Si22C22O33H66 model of organosilicate glass (SiCOH) with a methyl-to-silicon ratio of 1, reaction Si-CH3 + H2O → Si-OH + CH4 of one molecule with one Si-CH3 bond, at one 1.84 Å bond picked for a low transition state, with the attacked Si bonded to 3 O and 1 C, and the leaving C to 3 H and 1 Si at angles of 111°, 111° and 112° to the bond by r2SCAN+rVV10 (remark: this method missed its lab check on reaction energies; the glass is a bond-switching model) → reaction energy (from the free gas and the empty glass, with the by-product removed to the gas, negative if favourable) -1.28 eV
InGaZnO4 (amorphous, low density, 4.75 g/cm³), O atom (neighbours Ga at 1.89 Å (which has 4 O), Ga at 1.91 Å (4 O), Zn at 1.95 Å (4 O); 2.12 Å from the defect) at an O vacancy (charge +2; the missing O was bonded to 2 In and 1 Ga; nearest metals Ga at 2.0 Å, In at 2.4 Å, Zn at 2.8 Å, Ga at 2.8 Å and In at 2.8 Å) by HSE06 on r2SCAN geometries (remark: such values missed their lab check; a learned potential made the glass; includes a lasting rearrangement of the glass) → quadrupole coupling C_Q of ¹⁷O -5.79 MHz, field-gradient asymmetry η 0.84
the gas-phase reaction TiCp2Cl2 + HF → TiCp2FCl + HCl by PBE0-D3(BJ) → magnitude of the transition state's imaginary frequency 92 cm-1, F-H distance in the transition state (breaking bond) 0.963 Å, Ti-Cl distance in the transition state (breaking bond) 2.654 Å, Cl-H distance in the transition state (forming bond) 1.842 Å, Ti-F distance in the transition state (forming bond) 2.484 Å
the aqueous cleavage of the Si-O bond of Si(OH)F2-OSiH3 (a cluster model of SiO2) by HF2⁻, 6 further explicit waters, etchant at 1 mol/L, associative path by ωB97M-V/SMD//B3LYP-D4 (remark: this method missed its lab check) → gas-phase electronic part of the Gibbs energy barrier at 25 °C -15.8 kJ/mol, continuum solvation part of the Gibbs energy barrier at 25 °C 47.1 kJ/mol, zero-point part of the Gibbs energy barrier at 25 °C -1.8 kJ/mol, thermal enthalpy part of the Gibbs energy barrier at 25 °C -1.0 kJ/mol, entropic (-TΔS) part of the Gibbs energy barrier at 25 °C 0.7 kJ/mol
the reactant complex of the gas-phase oxidative addition W(CO)5 + Si2H6 → W(SiH3)2(CO)5, singlet by ωB97M-V//ωB97X-D3(BJ) (remark: not checked against measurements) → enthalpy at 298 K relative to the separated reactants -102.7 kJ/mol
H atom transfer from adsorbed C2H2 to the Si-terminated (112) surface of tetragonal WSi2, leaving CHC* by rev-vdW-DF2 (remark: not checked against measurements) → reaction energy (each species adsorbed separately) -0.38 eV
AlN (aluminium nitride) (P6_3mc), wurtzite structure, in compression along [2-1-10], other stresses relaxed by r²SCAN → distance between the Al-N neighbours that the load stretches most (at 10% compressive strain) 1.869 Å, distance between the Al-N neighbours that the load stretches most (at 12% compressive strain) 1.865 Å, distance between the Al-N neighbours that the load stretches most (at 14% compressive strain) 1.860 Å
gaseous In(C5Me5)Me⁺, cation of: methyl(pentamethylcyclopentadienyl)indium by ωB97M-V//ωB97X-D3(BJ) → ground-state spin multiplicity 1
thermal ALD of Ru on Ru(0001) from Ru(C6H6)(chd), then N2O, doses: 10 Pa for 2 s then 100 Pa for 10 s, with 5 s purges, chd: 1,3-cyclohexadiene by a mean-field microkinetic model on r2SCAN+rVV10//rev-vdW-DF2 (worse than guessing on published processes) (remark: this model missed its lab check; the model has no sink for the precursor's carbon, so any that stays limits growth) → lowest temperature of the ALD window (scanned from 50 to 400 °C) 350 °C
free-standing Hf0.5Zr0.5O2 slab (parent phase: monoclinic P21/c, orientation: (-111), cation layers: 3), Hf and Zr in alternate planes, with 4 H2O taken up on each face per 44 Å² cell by HSE06 on r2SCAN+rVV10 geometries (remark: this method missed its lab check; some molecules are loosely bound and turn easily; sensitive to the arrangement of H; the k-mesh can miss a band edge) → ionisation energy (from the bulk band edge, mean of both faces) 6.27 eV
reaction Si(OH)3-OH + HF + H3O⁺ (Si–O cleavage, aq), 3 further explicit waters, etchant at 1 mol/L, its parts already together, associative path by LC-ωPBE-D3(BJ)/SMD//B3LYP-D4 (remark: this method missed its lab check) → Gibbs energy barrier at 25 °C (largest rise from the reactants or any minimum reached first) 63.6 kJ/mol, log10 of the Eyring rate per bond in s⁻¹ (25 °C, 1 mol/L of preassociated etchant) 1.6
gas-phase reaction SiI2 → SiI + I by r2SCAN-D4//PBE0-D3(BJ) → reaction enthalpy at 298 K 270.0 kJ/mol
wet-etch step in which HF in water breaks the Ge-O bond of the GeO2 cluster model Ge(OH)F2-OGe(OH)3, 3 further explicit waters, etchant at 1 mol/L, associative path by ωB97M-V/C-PCM//B3LYP-D4 (remark: this method missed its lab check) → Gibbs energy of the reactant complex relative to the separated reactants (25 °C) 32.9 kJ/mol, Gibbs energy of the first intermediate relative to the separated reactants (adduct, 25 °C) -8.7 kJ/mol, Gibbs energy of the second transition state relative to the separated reactants (Ge-O forms, 25 °C) 16.4 kJ/mol, Gibbs energy of the second intermediate relative to the separated reactants (adduct, 25 °C) -15.8 kJ/mol, Gibbs energy of the third intermediate relative to the separated reactants (adduct, 25 °C) -7.4 kJ/mol, Gibbs energy of the fourth intermediate relative to the separated reactants (adduct, 25 °C) 7.8 kJ/mol
gaseous n-C3F7OCH3, name: heptafluoropropyl methyl ether by ωB97M-V//ωB97X-D3(BJ) → vertical ionization energy 12.20 eV
the gas-phase reaction MoO2HI → MoO2 + HI by r2SCAN-D4//PBE0-D3(BJ) (remark: not checked against measurements) → reaction enthalpy at 298 K 317.4 kJ/mol
perovskite NdAlO3, stress-free, space group R-3c, pseudocubic axes a ≤ b ≤ c, single domain at 0 K and fixed strain by LDA (remark: not checked against measurements; functionals give different space groups) → permittivity between fields of ±1 MV/cm (along c) 22.6, polarization induced by 1 MV/cm (along c) 1.92 μC/cm², energy density stored at 1 MV/cm (along c) 0.96 J/cm³